First-principles data

Formula & System & Functional & Remark & Dissociation energy D_0 [eV] \\
\hline
the gas-phase dissociation SbH2Et⁺ → SbH2 + C2H5⁺ & - & ωB97M-V//ωB97X-D3(BJ) & not checked against measurements & 1.74 \\
gas-phase dissociation BCl2(OMe)⁻ → BCl(OMe)⁻ + Cl & - & ωB97M-V//ωB97X-D3(BJ) & not checked against measurements; the ion is at best metastable & 3.83 \\
the gas-phase dissociation SiI(NMe2)3⁻ → Si(NMe2)3⁻ + I & - & ωB97M-V//ωB97X-D3(BJ) & not checked against measurements; the ion is at best metastable; a dipole-bound anion wouldn't show in this basis & 2.18 \\
the gas-phase dissociation C3H8⁺ → C2H5⁺ + CH3 & parent molecule: propane & ωB97M-V//ωB97X-D3(BJ) & not checked against measurements & 1.08 \\